DFT results

formula  symmetry  functional  result
Ag2WTe4O12  C2/c  r²SCAN shifted to the HSE06 gap  nb(589 nm) 2.19; real part of the refractive index at 589 nm with the electric field 10° off the a axis 2.25; principal refractive index at 589 nm (axis inclined 25° to c) 2.29
C7H13Cl2Mo2NO6  P-1  r²SCAN+rVV10 shifted to the HSE06 gap  index of refraction at 589 nm for light polarized almost perpendicular to the ac-plane 1.76; real part of the refractive index at 589 nm with the electric field 32° off the a axis 1.94; principal refractive index at 589 nm (axis inclined 53° to c) 2.12
K3Np2TiS6  C2/m  r²SCAN shifted to the HSE06 gap  index of refraction at 30° to the b-axis for a wavelength of 589 nm 0.98; real part of the refractive index at 589 nm with the electric field 30° off the a axis 1.85; RI (λ = 589 nm, ⊥ ab plane) 2.25
Rb2UO2F4  C2/m  r²SCAN shifted to the HSE06 gap+SOC  principal refractive index at 589 nm (axis inclined 36° to c) 1.52; nb(589 nm) 1.55; real part of the refractive index at 589 nm with the electric field 38° off the a axis 1.68
TiVBr6  P-31m  r²SCAN+U+rVV10 shifted to the HSE06 gap  refractive index at 589 nm (E ⊥ c) 2.21; nc(589 nm) 0.17
Li3RhO4  C2/m  r²SCAN shifted to the HSE06 gap  real part of the refractive index at 589 nm with the electric field 28° off the a axis 2.71; nb(589 nm) 2.79; principal refractive index at 589 nm (axis inclined 41° to c) 4.03
GaCr3S5  P1  r²SCAN shifted to the HSE06 gap  principal refractive index at 589 nm (axis inclined 60° to c) 3.55; index of refraction at 26° to the b-axis for a wavelength of 589 nm 3.62; real part of the refractive index at 589 nm with the electric field 29° off the a axis 3.79
C18H15Cl3O2  P-1  r²SCAN+rVV10 shifted to the HSE06 gap  real part of the refractive index at 589 nm with the electric field 49° off the a axis 1.56; principal refractive index at 589 nm (axis inclined 13° to c) 2.11; index of refraction at 22° to the b-axis for a wavelength of 589 nm 2.17
CsTaVS5  P-1  r²SCAN+rVV10 shifted to the HSE06 gap  index of refraction at 589 nm for light polarized almost perpendicular to the ac-plane 2.48; principal refractive index at 589 nm (axis inclined 20° to c) 2.88; real part of the refractive index at 589 nm with the electric field 22° off the a axis 3.60
Rb2C3O3N3H  Cmcm  r²SCAN shifted to the HSE06 gap  refractive index along the a axis at 589 nm 1.76; nb(589 nm) 1.81; nc(589 nm) 1.49
K3Sc3HfS8  R-3m  r²SCAN shifted to the HSE06 gap  refractive index at 589 nm (E ⊥ c) 2.53; nc(589 nm) 2.26
Pb2SnS2Cl2  C2/m  r²SCAN+rVV10 shifted to the HSE06 gap  principal refractive index at 589 nm (axis inclined 20° to c) 2.62; nb(589 nm) 2.75; real part of the refractive index at 589 nm with the electric field 45° off the a axis 3.16